Within DFT (r2SCAN), InP (space group F-43m, #216) (in biaxial tension in (111), equal strains in the plane, free along its normal) is found to have an out-of-plane strain at 0.8% biaxial strain of -0.5 %, an out-of-plane strain at 2% biaxial strain of -1.1 %, an out-of-plane strain at 4% biaxial strain of -2.2 %, an out-of-plane strain at 6% biaxial strain of -3.1 %, an out-of-plane strain at 8% biaxial strain of -4.0 % and an out-of-plane strain at 10% biaxial strain of -4.8 %.